First-principles data

With harmonic transition-state theory on optB88-vdW//rev-vdW-DF2, we obtain for the reaction Hf(N(CH3)2)3(Cp)* → Hf(N(CH3)2)3* + (Cp)* on Si-terminated HfSi(210) (axes b < c < a) (remark: the same calculation in rev-vdW-DF2 missed its lab check on barriers; DFT didn't follow the whole path) a log10 of the forward rate constant in s⁻¹ at 200 °C of 8.0, a log10 of the forward rate constant in s⁻¹ at 300 °C of 8.9, a log10 of the forward rate constant in s⁻¹ at 400 °C of 9.5, a common logarithm of the rate constant of the back reaction in s⁻¹ per site, at 300 °C and unit coverages of -4.4 and a log10 of the reactive sticking probability at 300 °C of 0.0.
Calculations on the gas-phase protolysis Ti(N(CH3)2)3Cp + N2H4 → Ti(N(CH3)2)3(NH2NH) + CpH with ωB97M-V//ωB97X-D3(BJ) (remark: this method missed its lab check on transition metals' reaction enthalpies) yield a ΔH of reaction at 298 K of 42.9 kJ/mol, a Gibbs free energy of the products relative to the reactants at 100 °C and 1 bar of 31.2 kJ/mol, a Gibbs free energy of the products relative to the reactants at 200 °C and 1 bar of 28.4 kJ/mol, a Gibbs free energy of the products relative to the reactants at 300 °C and 1 bar of 25.6 kJ/mol and a Gibbs free energy of the products relative to the reactants at 400 °C and 1 bar of 22.9 kJ/mol.
Calculations on Co at the Ti position in anatase (TiO2) (charge 0, spin 1/2, about C2v symmetry, nucleus: Ti with 6 O at 1.92 to 2.00 Å, 3.03 Å from the atom with the most spin, mean of 2 alike) with PBEsol on HSE06 geometries (remark: not checked against measurements; a lower, rearranged state exists) yield a ⁴⁷Ti QCC of -10.9 MHz.
With LC-ωPBE-D3(BJ)/SMD//B3LYP-D4, we obtain for SiF3–OSi(OH)3 + H3O⁺(aq) (Si–O acid hydrolysis, SiO2 cluster model) (with 1 more explicit water and 1 M etchant, adduct-forming associative path) (remark: this method missed its lab check; with so few waters the separated reactants lie too high, so the etchant seems too reactive) a Gibbs free energy of association of the separated reactants into the reactant complex at 25 °C of 31.2 kJ/mol, a relative Gibbs energy of TS1 (Si-O formation, 25 °C, separated reactants taken as zero) of 62.4 kJ/mol, a ΔG(INT1, adduct) at 25 °C relative to separated reactants of 58.6 kJ/mol, a ΔG(TS2, 2 H transfers) vs. separated reactants at 25 °C of 103.6 kJ/mol, a relative Gibbs energy of the adduct INT2 (25 °C, separated reactants as zero) of 78.1 kJ/mol and a G(TS3, Si-O breaking) − ΣG(isolated reactants) at 25 °C of 79.5 kJ/mol.
Calculations on the complex formed by Al at the Hf position and N at the O position in ordered Hf0.5Zr0.5O2 (Pc) (polar orthorhombic phase, Hf and Zr in alternate (001) planes, charge +1, spin 1/2, on the O site with 2 Hf and 1 Zr at a mean 2.11 Å, about C1 symmetry, nucleus: O with 2 Zr at 2.03 to 2.15 Å and 1 Hf at 2.09 Å, 2.61 Å from the atom with the most spin) with DD-PBE0 on HSE06 geometries yield an isotropic hyperfine parameter a for ¹⁷O of -9.00 MHz, an anisotropic ¹⁷O hyperfine coupling constant b (A∥ = a + 2b) of -5.11 MHz, an electric quadrupole interaction constant eQV_zz/h of O-17 of 1.64 MHz and a Voronoi spin population of the atom of 0.029 electrons.
Calculations on 2H-MoS2 (P63/mmc) with Ti on 12.5% of the Mo sites (2.3×10²¹ cm⁻³) (bulk layered crystal, periodic array of neutral dopants, at the undoped r2SCAN+rVV10 lattice, no spin-orbit coupling) with LAK on r²SCAN+rVV10 geometries (remark: the same calculation in HSE06 missed its lab check) yield a calculated bandgap shift of the undoped host with the same number of holes and a uniform compensating background of 0.013 eV, a hole effective mass from the plasma frequency (undoped host in jellium, same p) of 1.11 m_0 and a bare plasma energy of the undoped host with the same number of holes in jellium of 2.39 eV.
Calculations on the solute Pt on the (100) surface of Cu (Fm-3m) (referenced to substitutional Pt on a mid-terrace Cu site in the topmost layer, unreconstructed stepped (9 -1 1) with 11.4 Å terraces and step edges parallel to [011], one Pt every 7.6 Å along the step direction) with RPBE on rescaled PBEsol geometries (remark: not checked against measurements) yield a substitutional site energy at a step-edge Cu position of 0.00 eV, a substitutional site energy at a surface-layer Cu position at the step bottom of -0.21 eV, a site energy E_site as an adatom attached to the step edge (bulk reference for the extra host Cu atom) of 0.48 eV and an energy of the terrace adatom site, with the extra Cu atom at its bulk chemical potential of 0.88 eV.
Calculations on intermetallic Lu2Au2In (P4/mbm) ((001)-oriented single crystal, current direction [100], completely diffuse boundary scattering at the surfaces) with RPBE + a Boltzmann size-effect model (remark: not checked against measurements; its bulk resistivity comes from a calculation that missed its lab check; the phonons aren't converged; the lattice has imaginary phonons at 295 K in one or more functionals) yield a film resistivity ρ at t = 5 nm, T = 295 K of 69.1 uOhm cm, a film resistivity ρ at t = 10 nm, T = 295 K of 62.1 uOhm cm and a film resistivity ρ at t = 20 nm, T = 295 K of 58.5 uOhm cm.
Calculations on an O atom (neighbours In at 2.07 Å (which has 5 O), In at 2.13 Å (5 O), In at 2.15 Å (6 O)) in amorphous ternary oxide containing indium and zinc in a mole ratio of 2 to 1 (pristine structure from quench run 3, 1 eV line broadening, absolute energy scale set by the measured peak of ZnO) with LAK with a full core hole on r²SCAN geometries (remark: not checked against measurements; a learned potential made the glass) yield an O K-edge absorption cross section at the 1st of 3 peaks of 1.18 Mb, a X-ray absorption cross-section σ at the 2nd of 3 O K-edge peaks of 0.81 Mb and a photoabsorption cross-section σ at the 3rd of 3 O K-edge peaks of 0.48 Mb.
Calculations on the complex formed by Ge at the La position and an O monovacancy in hexagonal La2O3 (charge 0, spin 1/2, on the O site with 4 La at a mean 2.39 Å, about Cs symmetry, nucleus: La with 7 O at 2.34 to 2.94 Å, 3.89 Å from the atom with the most spin, mean of 2 alike) with r²SCAN on HSE06 geometries (remark: this charge is never the stable one; the isotropic part lacks core polarization) yield a ¹³⁹La Fermi contact hyperfine coupling of 6.71 MHz and an anisotropic ¹³⁹La hyperfine coupling constant b (A∥ = a + 2b) of 2.76 MHz.
Calculations on the reaction Al(iPr-amd)(CH3)* → Al(iPr-amd)* + CH3* on Al-terminated NiAl(100) (iPr-amd: N,N'-diisopropylacetamidinate) with rev-vdW-DF2 (remark: a much lower path may exist) yield a d(Al–C) at the transition state for the bond being cleaved of 2.64 Å, an absolute value of the transition-state imaginary frequency, frozen slab of 52 cm-1, a net Bader charge of the adsorbate at the transition state of -0.58 e and a ΔE_ZPE‡ for the forward reaction of 0.00 eV.
Calculations on substitutional W in Ge (at the measured lattice, charge -1, spin 1/2, about D2d symmetry, nucleus: Ge with 4 Ge at 2.45 Å, 4.01 Å from the atom with the most spin, mean of 4 alike) with DD-PBE0 on HSE06 geometries yield a Voronoi spin population of the atom of 0.019 electrons.